With rev-vdW-DF2, we obtain for the Ru(0001) slab with a single N-for-Ru substitution at 2.1 Å depth (N does not stay on-site when relaxed) (remark: this method missed its lab check on pure metals) an E_form(N_Ru) with respect to NH3(g) − 3/2 H2(g) and solid Ru of 3.58 eV and a segregation energy relative to the equivalent site 4.2 Å below the surface (negative if this site is favored) of -0.52 eV.
Calculations on molybdenum incorporated at one Si lattice site 2.7 Å beneath the IrSi(011) surface (Si-terminated) (b < a < c setting) with rev-vdW-DF2 (remark: this method missed its lab check on pure metals; a whole plane shifted sideways, so it may depend on the slab's size) yield a reaction energy ΔE for host + Mo(s) → Mo-substituted host + Si(s) of 1.98 eV.
With RPBE on rescaled rev-vdW-DF2 geometries, we obtain for F in place of one Si atom 0.3 Å below the Si-terminated C49-TiSi2(021) surface (axes a < c < b, F relaxes off the site) (remark: the same calculation in rev-vdW-DF2 missed its lab check on pure metals; the real surface would probably be partly covered by its own adatoms) a reaction energy for substituting F for Si, consuming HF(g) and yielding ½ H2(g) and Si(s) of -0.81 eV and a segregation energy relative to the equivalent site 5.1 Å below the surface (negative if this site is favored) of -3.23 eV.
With RPBE on rescaled rev-vdW-DF2 geometries, we obtain for B in place of one Ti atom 0.2 Å below the TiN(100) surface (B does not stay on-site when relaxed) (remark: the same calculation in rev-vdW-DF2 missed its lab check on pure metals; run without spin, though it may be magnetic) an E_form(B_Ti) with respect to BH3(g) − 3/2 H2(g) and solid Ti of 2.71 eV.
Calculations on As in place of one Ni atom 4.3 Å below the Al-terminated NiAl(100) surface with BEEF-vdW on rescaled rev-vdW-DF2 geometries (remark: the same calculation in rev-vdW-DF2 missed its lab check on pure metals; the clean slab may be magnetic) yield a formation energy of substitutional As on the Ni site relative to AsH3(g) − 3/2 H2(g) and ferromagnetic Ni(s) of 2.07 eV.
With BEEF-vdW on rescaled rev-vdW-DF2 geometries, we obtain for Si-terminated NbSi2(10-12) with one Nb atom 4.1 Å below the surface replaced by Hf (remark: the same calculation in rev-vdW-DF2 missed its lab check on pure metals) a reaction energy ΔE for host + Hf(s) → Hf-substituted host + Nb(s) of 0.32 eV.
With rev-vdW-DF2, we obtain for Ga-substituted hexagonal MoSi2(10-11) (one Mo site, 2.4 Å below the Si-terminated surface) (remark: this method missed its lab check on pure metals; metastable, as a structure with a displaced host atom lies lower) an E_form(Ga_Mo) with respect to GaH3(g) − 3/2 H2(g) and solid Mo of 1.56 eV and a segregation energy relative to the equivalent site 4.6 Å below the surface (negative if this site is favored) of -0.79 eV.
Calculations on Al in place of one Ru atom in the top plane of the Al/Ru-terminated RuAl(110) surface with RPBE on rescaled rev-vdW-DF2 geometries (remark: the same calculation in rev-vdW-DF2 missed its lab check on pure metals) yield a reaction energy ΔE for host + Al(s) → Al-substituted host + Ru(s) of -0.82 eV and a segregation energy relative to the equivalent site 4.2 Å below the surface (negative if this site is favored) of -1.09 eV.
Calculations on substitutional As at the Si site 1.4 Å below the Si-terminated (011) surface of MnP-type RhSi (b < a < c setting) with RPBE on rescaled rev-vdW-DF2 geometries (remark: the same calculation in rev-vdW-DF2 missed its lab check on pure metals) yield an E_form(As_Si) with respect to AsH3(g) − 3/2 H2(g) and solid Si of 0.24 eV and a segregation energy relative to the equivalent site 4.2 Å below the surface (negative if this site is favored) of -0.16 eV.
With BEEF-vdW on rescaled rev-vdW-DF2 geometries, we obtain for the Nb(110) slab with a single Si-for-Nb substitution at 4.6 Å depth (remark: the same calculation in rev-vdW-DF2 missed its lab check on pure metals) a reaction energy ΔE for host + Si(s) → Si-substituted host + Nb(s) of -1.05 eV.
Calculations on Zn_Ta in a-Ta2N (mean of the per-site values) with r2SCAN (remark: not checked against measurements; a learned potential made the glass) yield an E_sub with μ_Zn and μ_Ta set to the bulk elements of 1.53 eV.
With RPBE on rescaled rev-vdW-DF2 geometries, we obtain for Sn in place of one Co atom 0.2 Å below the Al/Co-terminated CoAl(110) surface (Sn relaxes off the site) (remark: the same calculation in rev-vdW-DF2 missed its lab check on pure metals; metastable, as the impurity lies lower away from the site) a substitution energy (Sn taken from solid α-Sn, Co returned to ferromagnetic solid Co) of 0.08 eV and a segregation energy relative to the equivalent site 4.1 Å below the surface (negative if this site is favored) of -3.81 eV.